{"compound": "Cd2LuSbO6", "space_group": "C2/m", "method": "r2SCAN", "mass density [g/cm^3]": 8.023, "average nearest-neighbour interatomic distance [Å]": 2.047, "lattice parameter along the a axis [Å]": 9.705, "lattice parameter b [Å]": 5.779, "cell length c [Å]": 5.545, "angle β between the conventional lattice vectors a and c [deg]": 124.7}
{"compound": "VCoSi", "space_group": "Pnma", "system": "+5.4% shear strain between [100] and [010]", "method": "EV93", "electronic density of states near the Fermi level (within about 0.4 eV) [states/eV per atom]": 0.721}
{"compound": "ordered PbGe0.25Si1.75", "space_group": "P3m1", "system": "under 4 GPa", "method": "LDA", "remark": "doubtful: the cell's symmetry or starting geometry may have kept it from a lower structure", "electronic density of states near the Fermi level (within about 0.4 eV) [states/eV per atom]": 0.427}
{"compound": "Mg6SnO8", "space_group": "Fm-3m", "system": "+1.5% biaxial strain in (001), no Poisson relaxation", "method": "HSE06", "calculated electronic band gap [eV]": 5.36}
{"compound": "ScInGaTiO6", "space_group": "R3", "method": "PET-OMat-S (machine-learned potential)", "lowest Γ-point phonon frequency excluding acoustic modes (imaginary reported as negative) [cm^-1]": 129.5}
{"compound": "TaMnPd2", "space_group": "I4/mmm", "method": "PET-OMat-S (machine-learned potential)", "remark": "not the ground state", "c44 [GPa]": 111.3, "Poisson's ratio from the Hill-averaged bulk and shear moduli": 0.246, "isotropic aggregate VP [km/s]": 4.447, "isotropic aggregate VS [km/s]": 2.582, "θD from elastic constants [K]": 345.1}
{"compound": "Pb2CPNIBr", "space_group": "Pm", "method": "HLE17", "calculated smallest direct gap [eV]": 2.673}
{"compound": "MnRhPd6", "space_group": "P4/mmm", "method": "r2SCAN", "remark": "doubtful", "isotropic aggregate VS [km/s]": 2.315, "θD from elastic constants [K]": 315.6}